formula & space group & system & theory & remark & result \\
\hline
YNiGaGe$_2$ (010) & Cmmm & outermost layer GaGe, subsurface Ni & r²SCAN & - & work function 4.61 eV \\
monoclinic ZrO2 & P21/c & Si on Zr's site next to Si on Zr's site & PBE0 & some electrons of Si_Zr–Si_Zr(-2) may be the host's own & transition level above valence band (0/-2) 5.04 eV \\
monoclinic double perovskite Sr$_2$InNbO$_6$ & - & dysprosium at the strontium position & r2SCAN with HSE06 band edges & further charges may be stable & zero phonon line (hole capture at charge 0) 4.32 eV; relaxation energy (hole capture at charge 0) 0.91 eV; mean phonon energy (hole capture at charge 0) 77 meV; lower bound on the Huang Rhys factor (hole capture at charge 0) 11.9; classical barrier to nonradiative capture (hole capture at charge 0) 3.19 eV; emission peak if radiative (hole capture at charge 0) 3.41 eV \\
ZnZrNb$_2$O$_8$ & P2 & antisite niobium on the zirconium sublattice & r2SCAN with HSE06 band edges & - & unpaired electrons (charge +1) 0.00; unpaired electrons (charge 0) 1; unpaired electrons (charge -1) 2 \\
Magnéli phase V$_7$O$_{13}$ (001) & - & outermost layer O, subsurface O and 2 V & r²SCAN & - & work function 4.79 eV \\
rhombohedral BaTiO$_3$ & R3m & ruthenium at an interstitial site & r2SCAN with HSE06 band edges & further charges may be stable & unpaired electrons (charge +4) 4; unpaired electrons (charge +3) 3; unpaired electrons (charge +2) 2; unpaired electrons (charge +1) 1; unpaired electrons (charge 0) 0.00 \\
Ag2ZnSiS4 & Pc & (010) surface, ending in S over AgZnS, from the bulk band edges & HSE06 & - & electron affinity 3.72 eV \\
C$_{16}$H$_{12}$NiO$_{12}$ (102) & P$\bar{1}$ & outermost layer H, subsurface half a plane of H, O, O and CO$_2$ & r2SCAN+rVV10 & - & outer atoms move out from slab middle (H) -0.19 Å \\
Sc$_2$In$_4$O$_9$ & P$\bar{3}$c1 & nitrogen at the oxygen position, Wyckoff site 12g, x = 0.04, y = 0.36, z = 0.92, growth conditions minimizing the defect's E$_{form}$ & r2SCAN with HSE06 band edges & further charges may be stable & formation energy with Fermi level in mid gap 3.05 eV \\
double perovskite La$_2$MgGeO$_6$ & - & zirconium at the lanthanum position, optimal growth conditions for forming the defect & r2SCAN with HSE06 band edges & - & formation energy with Fermi level in mid gap 1.65 eV \\
K2NiF4-type Ca$_2$SiO$_4$ & - & calcium monovacancy & r2SCAN with HSE06 band edges & - & transition level above valence band (-1/-2) 1.37 eV; transition level below conduction band (-1/-2) 4.76 eV \\
monoclinic LaTaO$_4$ & - & cobalt at the tantalum position, optimal growth conditions for forming the defect & r2SCAN with HSE06 band edges & - & formation energy with Fermi level in mid gap 1.18 eV \\